Computed values

LAK on r²SCAN geometries predicts that a Ga atom (bonded to 4 O; 2.24 Å from the defect) at an O vacancy holding one H (charge +1; as H on metal; the missing O was bonded to 2 Ga and 1 Zn; nearest metals Zn at 2.2 Å, Ga at 2.2 Å, Ga at 2.4 Å, Zn at 2.8 Å and Ga at 3.2 Å) in am-InGaZnO4 (remark: such values missed their lab check; a learned potential made the glass) has a quadrupole coupling C_Q of ⁷¹Ga of -21.3 MHz.
HSE06 at r²SCAN's lattice gives the (Ga_Si–N_O) defect complex in alpha-quartz SiO2 [P3_221, trigonal] (charge state 0, C1 symmetry) a bond length N-Si (at the defect) of 1.774 Å.